Task: estimate the r2SCAN ΔSCF on r2SCAN+rVV10 geometries result for a surface Ti atom (bonded to 5 O, and to O of the adsorbate; 1.3 Å below the adsorbate-free surface's top heavy atom) beside reacted MoO2Cl2 (split into ClMoO2 (on O and Ti) and Cl (on Ti)) on clean rutile-TiO2(110) slab (θ = 0.87 nm⁻²) (remark: its lab check passed, but had no case like this; its calibration, in a metal, may not carry over; other products may be lower; less sure for a transition metal in a compound).
Answer: Ti 2p3/2 core-level binding energy (CLBE, from the surface's pre-adsorption vacuum level, aligned to one measured peak) 464.08 eV